First-principles data

clean (-111)-oriented monoclinic HfO2 surface, C atom (bonded to 2 C and N) of intact adsorbed aniline, areal coverage of 0.76 per square nanometer | r2SCAN ΔSCF on r2SCAN+rVV10 geometries (remark: not checked against measurements) | core-level C 1s binding-energy shift (relative to C bonded to N and 2 C in gaseous aniline) -0.04 eV | initial-state part of the C 1s shift (relative to C bonded to N and 2 C in gaseous aniline) 1.26 eV | final-state (screening) part of the C 1s shift (relative to C bonded to N and 2 C in gaseous aniline) -1.30 eV